We ran r2SCAN meta-GGA on Wadsley–Roth WNb12O33 (10-1) and found that its E_ads(H2O) on a metal or metalloid ion is -1.16 eV, its E_ads(NH3) on a metal or metalloid ion is -1.16 eV and its ΔΔE_ads(H2O − NH3) at a metal/metalloid ion site is 0.00 eV.

When Ta2Zr2C3 (101) (C2/m, #12) is calculated with r2SCAN meta-GGA, the WF is 3.66 eV.

We ran r2SCAN meta-GGA on Ru6Sc5Np (010) (Cmmm, #65) (remark: on (010), next to Ru and Sc) and found that its H2O dissociated-state energy with the fragments next to each other (r2SCAN meta-GGA) is -2.98 eV.

When the (112) surface of LaY7V8O32 (I-4) is calculated with r2SCAN meta-GGA, the surface formation energy is 1.07 J m-2.